DFT results

Q: What does vdW-DF2 give for trisilylamine adsorbed on Mo(110), with half a layer of O in threefold hollows (2×1) (molecularly adsorbed at 0.89 per nm²) (remark: at best metastable, as a reacted form is lower in r2SCAN+rVV10)?
A: The shortest bond from adsorbate H to surface Mo is 2.14 Å.